First-principles data

NiAl (Pm-3m), interstitial H, CsCl type structure, 108-site supercell by r2SCAN (remark: not checked against measurements; the lone H has another site of nearly the same energy) → site preference energy relative to H off-centre on a vacant Al site, with the host elements' chemical potentials equally far below their pure-element values 1.43 eV, site preference energy relative to H off-centre on a vacant Ni site, with the host elements' chemical potentials equally far below their pure-element values 0.04 eV